DFT results

bare m-HfO$_2$($\bar{1}$11) surface, Ta atom (in C8H24N4Ta; bonded to 4 N, and to 2 O of the surface) of the adsorbed product of the step Ta(NMe2)5 → Ta(NMe2)4* + NMe2*, coverage 0.76 per nm² / PBEsol ΔSCF on r2SCAN+rVV10 geometries (remark: not checked against measurements; the product may have lower forms; less sure, as electrons probably drifted into a level that the hole pulls down; less sure for a transition metal in a compound) / core-level Ta 4f7/2 binding-energy shift (relative to Ta bonded to 5 N in gaseous Ta(NMe2)5): 1.39 eV
the reaction H2* + Cl* → HCl* + H* on Al-terminated Al3Ta(110) precovered with 8.6 Cl per nm², 1.4 nm² cell / optB88-vdW//rev-vdW-DF2 (remark: the same calculation in rev-vdW-DF2 missed its lab check on clean surfaces' barriers; the layer has a lower arrangement that the search missed; the surface itself rearranges; may include a further rebuilding of the surface) / energy of the transition state less that on the clean surface, both relative to the gas: 1.05 eV